{"compound": "(100) ScRhZn4 surface", "space_group": "F-43m", "system": "outermost layer 2 Zn, subsurface Sc, from the bulk band edges", "method": "hybrid DFT (HSE06)", "ionisation energy [eV]": 4.26}
{"compound": "(101) BaSrMnSe3 surface", "space_group": "Pnma", "system": "outermost layer Mn, subsurface 3 Se, from the bulk band edges", "method": "r2SCAN+rVV10", "ionisation energy [eV]": 5.00}
{"compound": "(0001) molybdenum dinitride surface", "space_group": "P-6m2", "system": "outermost layer N, subsurface Mo, from the bulk band edges", "method": "DFT (r2SCAN)", "ionisation energy [eV]": 6.65}
{"compound": "(100) perovskite strontium tantalum oxynitride surface", "system": "outermost layer O, subsurface SrTaN, from the bulk band edges", "method": "hybrid DFT (HSE06)", "ionisation energy [eV]": 5.36}
{"compound": "(111) cubic dimagnesium silicide surface", "system": "outermost layer Mg, subsurface Si, from the bulk band edges", "method": "DFT (r2SCAN)", "ionisation energy [eV]": 3.24}
{"compound": "(011) Gd3MoO7 surface", "space_group": "P212121", "system": "outermost layer half a plane of O, subsurface 2 O, O, 3 O, 2 Gd, Gd2Mo2, 2 Gd, 3 O, O, 2 O, 2 O and O, from the bulk band edges", "method": "hybrid DFT (HSE06)", "ionisation energy [eV]": 5.29}
{"compound": "(0001) NiInGaF6 surface", "space_group": "P312", "system": "outermost layer half a plane of In, subsurface 3 F, from the bulk band edges", "method": "hybrid DFT (HSE06)", "ionisation energy [eV]": 6.47}
{"compound": "AgAlSeS", "space_group": "Cc", "system": "(11-1) surface, ending in S over Al, from the bulk band edges", "method": "DFT (r2SCAN)", "ionisation energy [eV]": 6.23}
{"compound": "(100) calcium titanosilicate surface", "space_group": "C2/c", "system": "outermost layer O, subsurface O and CaTiSiO, from the bulk band edges", "method": "DFT (r2SCAN)", "ionisation energy [eV]": 7.38}
{"compound": "Pb6O4(BO3)(NO3)", "space_group": "Pmmn", "system": "(010) facet, outermost layer Pb, subsurface Pb and 2 O, from the bulk band edges", "method": "r2SCAN+rVV10", "ionisation energy [eV]": 4.94}
{"compound": "(001) Ba2UO2(PO4)2 surface", "space_group": "P-1", "system": "outermost layer P, subsurface O, from the bulk band edges", "method": "DFT (r2SCAN)", "ionisation energy [eV]": 7.99}
{"compound": "(01-12) Li2Ta4O11 surface", "space_group": "R-3c", "system": "outermost layer half a plane of Li, subsurface O, from the bulk band edges", "method": "DFT (r2SCAN)", "ionisation energy [eV]": 8.61}